DFT results

| compound | symmetry | system | method | shear modulus of elasticity [GPa] | elastic modulus (E) [GPa] |
|---|---|---|---|---|---|
| LuYO3 | P63cm | - | DFT-r2SCAN | 67 | 175 |
| Dy2FeAsO7 | Imma, orthorhombic | - | r²SCAN+U | 111 | 282 |
| TiAu2 | I4/mmm, tetragonal | spin-paired calculation | DFT-r2SCAN | 39.6 | 110 |
| α-PbO2 | Pbcn, orthorhombic | - | DFT-r2SCAN | 46 | 123 |